Computed values

According to LDA, TlGeI3 [R3m] has a hole mass (harmonic mean over directions) of 0.110 m_e.
At the PBE level, PbGe2Te3 [P-3m1] shows a hole mass (harmonic mean over directions) of 0.078 m_e, a shear modulus (Hill average) of 34.14 GPa, a Young's modulus (Hill average) of 81.62 GPa, an elastic constant C11 of 87.40 GPa and an elastic constant C12 of 14.83 GPa.
According to PBE, a 2D form of ordered Bi2S1.5Te1.5 (+2% uniaxial strain in its plane, at right angles to a shortest lattice vector) has a hole mass (harmonic mean over directions) of 0.702 m_e.
According to PW91, Cu3TaAs2I2 [Cmm2] (-0.75% biaxial strain in the (010) plane) has a hole mass (harmonic mean over directions) of 0.496 m_e, an energy relative to the unstrained cell of 0.580 meV/atom and a mean in-plane stress, positive in tension of -0.490 GPa.
At the PBE+D3 level, Al2Ga2P3As [Pm] shows a hole mass (harmonic mean over directions) of 0.301 m_e.
At the PBE+D3(BJ) level, LiYPCl [R3m] (+2.25% biaxial strain in the (0001) plane, other dimensions held) (remark: doubtful) shows a hole mass (harmonic mean over directions) of 2.034 m_e.
According to LAK, InAl3P2Sb2 [R3m] has a hole mass (harmonic mean over directions) of 0.266 m_e.
According to PBE, ordered AlP0.75As0.25 [Amm2] (-1% biaxial strain in the (001) plane) has a hole mass (harmonic mean over directions) of 0.305 m_e, an energy relative to the unstrained cell of 1.722 meV/atom and a mean in-plane stress, positive in tension of -1.259 GPa.